2H-copper(I) gallium oxide [P63/mmc, no. 194], partner: Au(111) by a learned potential, on a structure that it relaxed and DFT didn't => adhesion work with the gold (111) surface predicted by a machine-learned interatomic potential on its own optimized geometry, without DFT optimization 0.60 J/m2, wetting ratio with the gold (111) surface predicted by a machine-learning force field on a geometry optimised by that force field and not by DFT 0.22, γ_int with Au(111) (MLIP energy and relaxation, not DFT-relaxed) 1.79 J/m2
MgVO2 [I41/amd], partner: Au(111) by a learned potential, on a structure that it relaxed and DFT didn't => adhesion work with the gold (111) surface predicted by a machine-learned interatomic potential on its own optimized geometry, without DFT optimization 1.51 J/m2